DFT results

When Ti on In's site next to interstitial O in bixbyite In2O3 in Ia-3 (in its lowest form at each charge) is calculated with DFT-r2SCAN (remark: the supercell may bias an open shell's anisotropy; not checked against measurements), the slope of the formation energy with tensile biaxial strain in the (001) plane (charge +2, Fermi level at the valence band top, minimum over orientations) is -55 meV/%, the slope of the formation energy with tensile biaxial strain in the (001) plane (charge +2, Fermi level at the valence band top, maximum over orientations) is 3 meV/%, the slope of the formation energy with tensile strain under uniaxial stress along [110] (charge +2, Fermi level at the valence band top, minimum over orientations) is -42 meV/% and the slope of the formation energy with tensile strain under uniaxial stress along [110] (charge +2, Fermi level at the valence band top, maximum over orientations) is 7 meV/%.